Calculated properties

When Ti$_4$S$_3$Se$_3$Te$_2$ in #6 (on the lattice of Mo4S3Se3Te2) is calculated with PBE+D3(BJ) (remark: doubtful), the density of states N(E) averaged over approximately E$_F$ ± 0.4 eV is 0.635 states/eV per atom.

We ran r²SCAN on NiAuAg$_6$In$_4$ in #8 (-2% biaxial strain in the (010) plane) and found that its density of states N(E) averaged over approximately E$_F$ ± 0.4 eV is 0.334 states/eV per atom, its E$_{strain}$ is 6.580 meV/atom and its average in-plane normal stress (+ tensile, − compressive) is -3.082 GPa.

When Ti$_2$Nb$_3$MoN$_6$ in #8 is calculated with PBE, the density of states N(E) averaged over approximately E$_F$ ± 0.4 eV is 0.433 states/eV per atom.

When PtNiSi2 in P21 (+1% biaxial strain in the (001) plane) is calculated with PBEsol, the density of states N(E) averaged over approximately E$_F$ ± 0.4 eV is 0.286 states/eV per atom and the average in-plane normal stress (+ tensile, − compressive) is 2.088 GPa.

We ran SCAN on Mo$_6$TlS$_8$ in #148 and found that its density of states N(E) averaged over approximately E$_F$ ± 0.4 eV is 0.573 states/eV per atom.

When MnFe$_7$B$_4$ in #35 is calculated with PBE, the density of states N(E) averaged over approximately E$_F$ ± 0.4 eV is 0.894 states/eV per atom, the spin polarisation of the electronic states near the Fermi level is 0.93 % and the highest spin moment of any atom is 1.802 Bohr magnetons.

We ran r²SCAN+rVV10 on Sn$_2$CdO$_3$ in #35 and found that its density of states N(E) averaged over approximately E$_F$ ± 0.4 eV is 0.059 states/eV per atom.

When Ga$_3$AlB$_2$N$_6$ in #156 is calculated with vdW-DF-C09, the density of states N(E) averaged over approximately E$_F$ ± 0.4 eV is 0.059 states/eV per atom.